Calculated properties

According to RPBE//r2SCAN+rVV10, the reaction SiH4(g) → SiH3* + H* (dissociative adsorption; SiH3 goes to the N atom and H to the Ga atom) at two bonded surface atoms (bare Ga and bare N) on clean GaN(11-20) (1.14 nm² cell) (remark: r2SCAN+rVV10 missed its lab check on barriers) has an activation barrier (from the adsorbed state) of 0.39 eV, a transition-state energy (relative to the separated reactants) of 0.51 eV, a reverse barrier of 1.43 eV and an overall barrier (largest rise from any state to a later one) of 0.51 eV.
At the r2SCAN+rVV10 level, a pseudomorphic Zr film on Nb(100) (2 atomic layers) shows a work function of 3.95 eV, a shortest distance from the first layer to substrate Nb of 3.00 Å, a Bader charge per atom of the first layer of 0.55 e, a magnitude of the top layer's Hirshfeld spin moment per atom of 0.56 μB and a top layer's d-band centre relative to the Fermi level of 1.49 eV.
At the r2SCAN+rVV10 level, a rearranged form of amorphous Si3N4 with F and NH, after replacing 0.9 N per nm² by 3 F each (1.16 nm² slab cell) (remark: one patch of a glass that a learned potential made) shows a shift of the vacuum level from the unmodified surface (against the potential deep in the slab) of 0.26 eV.
According to r2SCAN+rVV10, one Ar atom in P-doped amorphous SiO2 (PSG) with eight Si atoms for every P atom (simulation cell Si₃₂P₄O₇₄) (remark: not checked against measurements; the glass is a bond-switching model) has a solution energy at the lowest site (from the free gas, negative if bound, median over 5 cells) of -0.25 eV and a solution energy at the lowest site with zero-point energy (from the free gas, negative if bound, median over 5 cells) of -0.24 eV.
At the rev-vdW-DF2 level, the Al-terminated γ-TiAl(110) surface reaction Ti(CH₃)Cl₃* + Al(CH₃CH(CH₂)CH₃)3* → Ti(CH₃)Cl₂* + Al(CH₃CH(CH₂)CH₃)3Cl* (remark: this method missed its lab check; the saddle is only one stage's, and another may be higher; DFT didn't follow the whole path) shows an activation barrier from the separately adsorbed reactants of 0.53 eV.
At the r2SCAN+rVV10 level, reconstructed hydroxylated hexagonal La₂O₃(0001) (OH-terminated) with 2.5 OH/nm² replaced by F (1.20 nm² slab cell) shows a shift of the vacuum level from the unmodified surface (against the potential deep in the slab) of -0.09 eV.
At the transition-state theory on HSE06-D3(BJ)//r2SCAN+rVV10 level, butanethiol adsorbed on α-cristobalite SiO₂(101) slab with 4.9 Si-H terminations per nm² of surface (in-plane cell area 1.63 nm²) (remark: not checked against measurements) shows a log10 of the rate constant of molecular desorption in s⁻¹ (150 °C) of 12.0 and a log10 of the rate constant of molecular desorption in s⁻¹ (250 °C) of 12.9.
At the transition-state theory on rev-vdW-DF2//r2SCAN+rVV10 level, the reaction Hf(NEtMe)4 → C12H31HfN4* + H* (by C-H scission; Hf(NEtMe)4 = tetrakis(ethylmethylamido)hafnium) at a full inhibitor layer of butanethiol (bound by BuSH → C4H9S* + ½ H2; 6.1 per nm²) on Cu (111), bare (at a gas pressure of 10 Pa, in a 1.48 nm² simulation cell) (remark: not checked against measurements; a surface atom is drawn up, over an unknown barrier; from a constrained structure, not a true saddle; the final products' energy is unknown; with estimated vibrations) shows a log10 of the net rate per site in s⁻¹, ignoring competing reactions (150 °C) of -37.5, a log10 of the net rate per site in s⁻¹, ignoring competing reactions (250 °C) of -31.2 and a log10 of the net rate per site in s⁻¹, ignoring competing reactions (350 °C) of -26.8.